First-principles data

[PBE0-D3(BJ)] gas-phase reaction VBr4 + H2O → VBr3(OH) + HBr: modulus of the imaginary harmonic frequency of the transition structure = 761 cm-1, O···H separation in the TS structure for the bond undergoing scission = 1.306 Å, V···Br separation in the TS structure for the bond undergoing scission = 2.917 Å, forming Br-H bond length in the transition state = 1.598 Å, forming V-O bond length in the transition state = 1.842 Å
[r²SCAN+rVV10] clean monoclinic HfO2(-111) slab, surface Hf atom (bonded to 6 O, and to C of the adsorbate; 0.8 Å below the adsorbate-free surface's top heavy atom) beside intact adsorbed AlEt3, coverage 0.76 per nm²: shortest Hf–O bond length = 2.06 Å, maximum Hf–O bond length = 2.24 Å, Hf–C(ads) bond length = 2.63 Å